Computed values

With MACE-MPA-0 (machine-learned potential), we obtain for hexagonal lithium rubidium sulfate in P63, #173 a bulk modulus of 35 GPa.

Calculations on tetragonal FeCo2Ni in P4/mmm, #123 (in the FePt2Ni lattice) with DFT-PBE yield a mean Fermi velocity of 2.797 10⁵ m/s, a spin polarisation near the Fermi level of -73.60 % and a largest spin moment on one atom of 2.983 μB.

With DFT-r2SCAN, we obtain for tetragonal Sr2CuCl4I2 in I4/mmm, #139 (under an applied pressure of 1.5 GPa) (remark: doubtful) a lattice constant a of 7.326 Å, a lattice constant c of 10.13 Å, a density of 3.876 g/cm³, a shortest distance from Cl to its first shell of neighbours of 2.237 Å, a longest distance from Cl to its first shell of neighbours of 2.237 Å and a change in volume of -8.738 %.

Calculations on monoclinic PdNi7Si8 in Cm, #8 with RPBE (remark: doubtful: it includes the strain energy of another functional's geometry) yield an energy of formation of -0.41 eV per atom.

Calculations on trigonal In5AlP4As2 in P3m1, #156 with GFN1-xTB (tight binding) yield a volume of 25.8 Å³ per atom.

With PBE+D3, we obtain for monoclinic InGa5Se4S2 in Cm, #8 (biaxially strained by +3.6% in the (100) plane, cell otherwise fixed) a mean electron mass of 0.12 electron masses.

Calculations on Ge2Ga2S5 in P-3m1 with DFT (LDA) yield a density of states within about 0.2 eV of the Fermi level of 0.129 states/eV per atom.

Calculations on YV2O6 in C2 with DFT-r2SCAN yield a net moment of 0.11 μB per atom.

With PET-OMat-S (machine-learned potential), we obtain for tetragonal ordered Ge2.5Si0.5N4 in I-4, #82 an energy of formation of -0.21 eV per atom.

Calculations on Mg2ZnO3 in P-6m2 with DFT-PBE (remark: doubtful) yield a birefringence (extraordinary less ordinary index) of 0.032.

With DFT-PBE, we obtain for FePtPdNi in Pmmm a lattice constant a of 3.673 Å, a lattice constant b of 3.843 Å, a lattice constant c of 3.868 Å, a density of 12.65 g/cm³, a mean distance to the nearest neighbour of 2.658 Å and a shortest distance from Pd to its first shell of neighbours of 2.658 Å.

With rev-vdW-DF2, we obtain for monoclinic ordered W0.5Mo0.5Se0.75Te1.25 in Pm, #6 (under uniaxial strain of +1% in the [010] direction) a volume of 24.8 Å³ per atom.